Q: What does transition-state theory on optB88-vdW//r2SCAN+rVV10 give for tetrakis(dimethylamido)hafnium adsorbed on a full inhibitor layer of (dimethylamino)trimethylsilane (bound by SiMe3(NMe2) → SiC5H14N* + ½ H2; 2.0 per nm²) on Co(0001) (clean surface) (cell footprint 1.47 nm²) (remark: not checked against measurements; with estimated vibrations)?
A: The Arrhenius activation energy for molecular desorption (250 °C) is 0.99 eV, the log10(k_des/s⁻¹) for molecular desorption at 150 °C is 7.3, the log10(k_des/s⁻¹) for molecular desorption at 250 °C is 9.5 and the log10(k_des/s⁻¹) for molecular desorption at 350 °C is 11.1.

Task: estimate the r2SCAN (VASP) result for substitutional Sb on the Si site at the (111) intrinsic stacking fault in Si (Fd-3m) (charge state 0, with its electron or hole retained, as under heavy doping).
Answer: relaxation volume far from the fault 9.5 Å3

Task: estimate the transition-state theory on r2SCAN+rVV10 result for one HF molecule in low-density SiO2 glass (remark: not checked against measurements; the glass is a bond-switching model; uncertain by an order of magnitude or more; a real film may be far more permeable; in some cells one of the path's saddles is unconfirmed, so the barrier may be too low, or a lower path may be missing).
Answer: dilute-gas permeability at 200 °C (log10 of the value in mol/(m s Pa), median of 5 cells) -12.0, dilute-gas permeability at 400 °C (log10 of the value in mol/(m s Pa), median of 5 cells) -12.5 and dilute-gas permeability at 900 °C (log10 of the value in mol/(m s Pa), median of 5 cells) -12.9

Task: estimate the HSE06 ΔSCF on r2SCAN+rVV10 geometries result for a C atom (bonded to 3 H and Al; C-Al 1.97 Å) of intact adsorbed AlMe3 on a-InGaZnO4 (6.9 OH/nm²) (0.86 nm⁻² coverage) (remark: its lab check passed, but had no case like this; one small patch, and a learned potential made the glass; the surface is metastable, as it has a lower form; at best metastable, as a reacted form is lower).
Answer: C 1s core-electron binding energy (CEBE) from the adsorbate-free substrate's vacuum level on a scale anchored to one measured line 287.74 eV

Task: estimate the LAK with a full core hole on r2SCAN geometries result for an O atom (neighbours In at 2.05 Å (which has 5 O), In at 2.09 Å (6 O), In at 2.09 Å (6 O)) in amorphous In-Ga-O with In:Ga = 1:1 (defect-free, quenched sample 2, rearranged to a lower-energy structure, broadened by 1 eV, energy axis aligned to the experimental ZnO peak) (remark: not checked against measurements; a learned potential made the glass).
Answer: maximum cross-section σ_max of the 1st of 3 O K-edge absorption peaks 0.88 Mb, cross section at the 2nd of 3 maxima in the O K-edge NEXAFS 0.77 Mb and peak absorption cross section σ_peak at the oxygen K edge (3rd peak out of 3) 0.72 Mb

Task: estimate the ωB97M-V//PBE0-D3(BJ) result for the gas-phase reaction TiF4 + H2O → TiF3(OH) + HF (remark: not checked against measurements; the saddle lies below the separated products; the barrier from the reactants' complex may be much higher).
Answer: single-step enthalpy of the transition state relative to separated reactants at 298 K 33.7 kJ mol⁻¹, Gibbs free energy of activation at 298 K and 1 bar (one step, relative to separated reactants) 73 kJ mol⁻¹, Gibbs free energy of activation at 500 K and 1 bar (one step, relative to separated reactants) 100 kJ mol⁻¹ and Gibbs free energy of activation at 700 K and 1 bar (one step, relative to separated reactants) 127 kJ mol⁻¹

Q: What does harmonic transition-state theory on r2SCAN+rVV10//rev-vdW-DF2 give for the CHCHCCHCHC* + O* → CCHCHCCHC* + OH* step on the (10-11) surface of Ru (remark: the same calculation in rev-vdW-DF2 missed its lab check on barriers)?
A: The log10 k_fwd (s⁻¹ per site, unit coverages) at 200 °C is -2.9, the log10 k_fwd (s⁻¹ per site, unit coverages) at 300 °C is -0.1, the log10 k_fwd (s⁻¹ per site, unit coverages) at 400 °C is 1.9 and the log10 k_b (s⁻¹ per site, unit coverages) at 300 °C is -0.3.

Task: estimate the a mean-field microkinetic model on rev-vdW-DF2 (worse than guessing on published processes) result for the WSi2 film grown by thermal ALD from sequential WCl6 and SiH3N(CH3)2 exposures, in that order, on Si-terminated tetragonal-phase WSi2(112) (doses: 10 Pa for 2 s then 100 Pa for 10 s, with 5 s purges) (remark: this model missed its lab check; some by-products' volatility is assumed; whether it grows is reversed if a metal atom can join or leave the film with one halogen; saturation is unsure, as dense layers rebuild the surface; by-products leave only because the model's crowding weakens their binding; self-limited growth; the amount may depend on the film's assumed reach).
Answer: net Si GPC at 300 °C 1.6 atoms/nm² and net W GPC at 300 °C 0.78 atoms/nm²

Task: estimate the r2SCAN+rVV10 result for planar-constrained hexagonal h-GaN with 8.33% of the cations replaced by Mg and 8.33% by Hf (relaxed lattice parameters and positions (zero stress), one Ga40Mg4Hf4N48 SQS, no configurational averaging).
Answer: cell volume normalised by the number of cation sites 22.73 Å3 and ratio of the c to the a lattice parameter 1.382

Task: estimate the DD-PBE0 result for O-site N in amorphous Ga-Zn mixed oxide ([Ga]:[Zn] = 5:1) (O site, d(Ga–O) = 1.81, 1.84 Å and d(Zn–O) = 2.08 Å in the defect-free cell) (remark: a learned potential made the glass; not checked against measurements, and a related check on crystals missed; a single hole may be bound too weakly; one site in one model).
Answer: transition level ε(0/+) measured down from the CBM 2.40 eV, transition level ε(-/0) measured down from the CBM 2.00 eV, transition level ε(0/+) measured from the VBM 2.28 eV and transition level ε(-/0) measured from the VBM 2.68 eV

Q: What does transition-state theory on HSE06-D3(BJ)//r2SCAN+rVV10 give for the reaction O-H* + Ru(EtCp)2 → O-Ru(EtCp)* + EtCpH (Ru(EtCp)2 = bis(ethylcyclopentadienyl)ruthenium) at a full inhibitor layer of butylphosphonic acid (bound by BuPO3H2 + OH* → PC4H10O3* + H2O; 4.5 per nm²), less one molecule per cell, on hydroxylated (-111) surface of monoclinic ZrO2, with 4.5 bridging OH groups per nm² (surface cell area 1.33 nm², p = 10 Pa) (remark: not checked against measurements; from a constrained structure, not a true saddle; the reference layer relaxed to a lower form; with estimated vibrations)?
A: The log k (base 10, k in s⁻¹) for the surface reaction from the adsorbed state at 250 °C is -41.2.

Q: What does transition-state theory on r2SCAN-D4//PBE0-D3(BJ) give for the gas-phase reaction InH2(NCO) → InH + HNCO (remark: not checked against measurements)?
A: The log10 k_uni (s⁻¹) in the high-pressure limit at 200 °C is -6.2, the log10 k_uni (s⁻¹) in the high-pressure limit at 300 °C is -2.7 and the log10 k_uni (s⁻¹) in the high-pressure limit at 400 °C is -0.3.

Q: What does DFT (PBEsol) give for α-Rh2As?
A: The cell parameter a is 5.664 Å.
In experiments on Rh2As (Fm-3m), a = 5.674 Å (α, anti-CaF2 type (C1)).

Q: What does RPBE give for Cu substituting for Al at the Σ3 (112)[1-10] symmetric tilt grain boundary in NiAl with the CsCl structure (one solute per 0.80 nm² of boundary area) (remark: not checked against measurements)?
A: The Rice-Wang strengthening energy per solute atom (positive = strengthening, negative = embrittling), solute in its most stable site on either fracture surface is 0.07 eV.

Task: estimate the ωB97M-V/SMD//B3LYP-D4 result for the aqueous Ga(OH)2(H2O)-NHGa(OH)2(H2O) + H2SO4 reaction (Ga–N cleavage, GaN cluster model) (3 additional explicit water molecules, 1 M preassociated etchant, incoming ligand binds to the metal first) (remark: this method missed its lab check; includes the metal's uptake of water; the metal may hold too few waters; forms with a further bridge, which can be much lower, were left out).
Answer: ΔG(separated reactants → reactant complex) at 25 °C -36.8 kJ mol⁻¹, G(intermediate) − G(separated reactants) at 25 °C (bond intact, new non-aqua ligand on the metal) -67.3 kJ mol⁻¹, Gibbs energy at 25 °C of the second transition state, where the gallium–nitrogen bond breaks, referenced to infinitely separated reactants -2.5 kJ mol⁻¹ and product-complex free energy at 25 °C, referenced to the free reactants -68.6 kJ mol⁻¹

Task: estimate the r2SCAN+rVV10 result for one Xe atom in porous organosilicate glass (SiCOH) with two methyl groups to three Si (modelled as Si27C18O45H54) (at one cell's bottleneck, centred 2.45 Å from the nearest atom of the undisturbed glass, closest contact Xe to H 2.88 Å) (remark: the glass is a bond-switching model; the top is approximate, as no saddle converged).
Answer: jump length across the barrier 3.8 Å, largest net atomic displacement in the glass network on barrier crossing 0.2 Å, energy barrier for that single jump from its higher-energy side at coarser settings 0.12 eV and E_m of that single hop from its lower-energy site (coarser settings) 0.12 eV

Task: estimate the LAK on r2SCAN geometries result for an O atom (bonded to 1 Ga and 2 Zn; 3.71 Å from the defect) at an O vacancy holding two H (charge +2; as one H on metal and a hydroxyl; the missing O was bonded to 4 Zn; nearest metals Zn at 2.1 Å, Zn at 2.2 Å, Zn at 2.3 Å, Zn at 2.8 Å and Zn at 3.7 Å) in amorphous Ga-Zn-O with Ga:Zn = 1:5 (remark: such values missed their lab check; a learned potential made the glass).
Answer: NQCC C_Q for ¹⁷O 5.80 MHz

Task: estimate the r2SCAN+rVV10 result for oxygen-deficient antipolar Pbca Hf0.5Zr0.5O2 with cation fractions of 12.5% Gd and 6.25% Si compensated by vacancies at 3.12% of the oxygen positions (relaxed lattice parameters and positions (zero stress), one Hf13Zr13Gd4Si2O62 SQS, no configurational averaging).
Answer: Q_Bader(Gd), mean 2.21 e, Q_Bader(Hf), mean 2.72 e, Q_Bader(Zr), mean 2.68 e, Q_Bader(Si), mean 3.30 e and Q_Bader(O), mean -1.38 e

Q: What does scalar-relativistic LDA give for an isolated neutral Ga–Lu atom pair (state: lowest found, energy reference: free atoms) (remark: not checked against measurements)?
A: The E_int at R = 0.35 Å is 7749.1 eV, the E_int at R = 0.4 Å is 5210.0 eV, the E_int at R = 0.45 Å is 3634.5 eV, the E_int at R = 0.5 Å is 2605.5 eV, the E_int at R = 0.6 Å is 1395.9 eV and the E_int at R = 0.7 Å is 760.1 eV.

Task: estimate the DFT (r2SCAN) result for an O atom (bonded to 1 In, 1 Ga and 2 Zn; 3.32 Å from the defect) at interstitial H (charge -1; as a hydroxyl; nearest metals Ga at 2.5 Å, Zn at 2.7 Å, In at 2.8 Å, Ga at 3.4 Å and Zn at 3.6 Å) in amorphous 1:1:4 indium-gallium-zinc oxide (remark: such values missed their lab check; a learned potential made the glass; metals trap two of the electrons, and in HSE06 such forms are almost never as stable as charge +1; includes a lasting rearrangement of the glass).
Answer: NQCC C_Q for ¹⁷O -2.18 MHz and electric field gradient asymmetry parameter 0.44

Q: What does ωB97M-V//ωB97X-D3(BJ) give for gaseous Ga(OH)2 (name: dihydroxogallium) (remark: not checked against measurements)?
A: The vertical ionization potential is 8.82 eV, the first adiabatic ionization energy is 7.77 eV, the vertical first electron affinity is 1.59 eV, the EA (adiabatic) is 2.09 eV and the vertical detachment energy (VDE) of the anion is 2.52 eV.

Task: estimate the r2SCAN+rVV10 result for polar orthorhombic (Pca21) HfO2 (stress-free).
Answer: a-axis lattice constant 5.231 Å, b-axis length 5.019 Å and c lattice parameter 5.043 Å

Q: What does rev-vdW-DF2//r2SCAN+rVV10 give for the reaction Mg(C2H5)2* → Mg vacancy + Mg(C2H5)2(g) at a top Mg atom (originally bonded to 5 Cl) on MgCl2(10-14) (1.56 nm² cell) (remark: not checked against measurements)?
A: The energy cost of releasing the etch product from the surface into the gas phase is 2.15 eV.

Task: estimate the ωB97M(2)//PBE0-D3(BJ) result for the gas-phase reaction Zr(nBu)(NMe2)3 → Zr(NMe2)3 + nBu (remark: not checked against measurements).
Answer: BDE at 298 K 294.2 kJ mol⁻¹